DFT results

fluorite-type lead difluoride by r²SCAN → d$_{NN}$(Pb–F) 2.56 angstrom
C16H16O4S [P-1] by r2SCAN+rVV10 → d$_{NN}$(H–O) 1.01 angstrom, d$_{NN}$(C–H) 1.08 angstrom, d$_{NN}$(C–O) 1.23 angstrom, first-neighbor distance r(C–C) 1.39 angstrom, d$_{NN}$(O–S) 1.45 angstrom
Y$_{2}$Cu$_{3}$Zn [No. 8] by r²SCAN → first-neighbor distance r(Cu–Cu) 2.49 angstrom, d$_{NN}$(Cu–Zn) 2.49 angstrom, d$_{NN}$(Y–Cu) 2.87 angstrom
CrV$_{2}$O$_{6}$ [No. 12] by r2SCAN+U → d$_{NN}$(V–O) 1.72 angstrom, d$_{NN}$(Cr–O) 1.96 angstrom
NdNi2P2 [I4/mmm] by r²SCAN → d$_{NN}$(Ni–P) 2.28 angstrom, d$_{NN}$(Nd–P) 3.05 angstrom
ScHf$_{3}$Mo$_{8}$ [No. 160] by r²SCAN → first-neighbor distance r(Mo–Mo) 2.67 angstrom, d$_{NN}$(Hf–Mo) 3.12 angstrom, d$_{NN}$(Sc–Mo) 3.13 angstrom
ScCrO$_{3}$ (scandium chromite) [No. 198] by r2SCAN+U → d$_{NN}$(Cr–O) 2.01 angstrom, d$_{NN}$(Sc–O) 2.05 angstrom
BaPt$_{2}$P$_{2}$ [No. 139] by r²SCAN → d$_{NN}$(Pt–P) 2.41 angstrom, d$_{NN}$(Ba–Pt) 3.32 angstrom
Rb$_{3}$Li$_{2}$MgF$_{9}$ [No. 164] by r²SCAN → d$_{NN}$(Li–F) 1.95 angstrom, d$_{NN}$(Mg–F) 1.99 angstrom, d$_{NN}$(Rb–F) 2.85 angstrom
Ti$_{4}$Ru$_{5}$Al [No. 123] by r²SCAN → d$_{NN}$(Ti–Ru) 2.60 angstrom, d$_{NN}$(Ru–Al) 2.63 angstrom
CsRbPdF$_{6}$ [No. 156] by r²SCAN → d$_{NN}$(Pd–F) 1.92 angstrom, d$_{NN}$(Cs–F) 3.05 angstrom, d$_{NN}$(Rb–F) 3.05 angstrom
Na$_{2}$HgMnCl$_{6}$ [No. 14] by r2SCAN+U → d$_{NN}$(Mn–Cl) 2.51 angstrom, d$_{NN}$(Hg–Cl) 2.64 angstrom, d$_{NN}$(Na–Cl) 2.79 angstrom